Within transition-state theory on r2SCAN+rVV10, bis(ethylcyclopentadienyl)ruthenium adsorbed on a full inhibitor layer of aniline (bound by aniline → aniline*; 3.3 per nm²) on amorphous HfO2 with 6.7 × 10¹⁴ F atoms/cm² (1.19 nm² cell) (remark: not checked against measurements; one patch of a glass that a learned potential made; the slab has a lower form; with estimated vibrations) is found to have an Arrhenius activation energy of molecular desorption at 250 °C of 0.74 eV, a log10 of the frequency factor for molecular desorption in s⁻¹ at 250 °C of 18.2, a log10(k_des/s⁻¹) for molecular desorption at 150 °C of 9.4, a log10(k_des/s⁻¹) for molecular desorption at 250 °C of 11.1 and a log10(k_des/s⁻¹) for molecular desorption at 350 °C of 12.2.

Within transition-state theory on rev-vdW-DF2//r2SCAN+rVV10, bis(cyclopentadienyl)dimethylhafnium adsorbed on a full inhibitor layer of acetylacetone (enol) (bound by Hacac → C5H7O2* + ½ H2; 2.5 per nm²), less one molecule per cell, on bare Ru(0001) (1.57 nm² cell) (remark: not checked against measurements; with estimated vibrations) is found to have an Arrhenius activation energy of molecular desorption at 250 °C of 1.12 eV, a log10(k_des/s⁻¹) for molecular desorption at 150 °C of 7.0, a log10(k_des/s⁻¹) for molecular desorption at 250 °C of 9.6 and a log10(k_des/s⁻¹) for molecular desorption at 350 °C of 11.3.

Within transition-state theory on r2SCAN+rVV10, HfCl4 adsorbed on a full inhibitor layer of (dimethylamino)dimethyl(octyl)silane (bound by SiMe2(nOct)(NMe2) + H* → SiC10H23* + C2H7N; 2.8 per nm²), less one molecule per cell, on amorphous SiO2 surface with an OH density of 4.1 nm⁻² (1.45 nm² cell) (remark: not checked against measurements; one patch of a glass that a learned potential made; the reference layer relaxed to a lower form; the slab has a lower form; with estimated vibrations) is found to have an Arrhenius activation energy of molecular desorption at 250 °C of 0.96 eV, a log10 of the frequency factor for molecular desorption in s⁻¹ at 250 °C of 17.5, a log10(k_des/s⁻¹) for molecular desorption at 150 °C of 6.1, a log10(k_des/s⁻¹) for molecular desorption at 250 °C of 8.3 and a log10(k_des/s⁻¹) for molecular desorption at 350 °C of 9.7.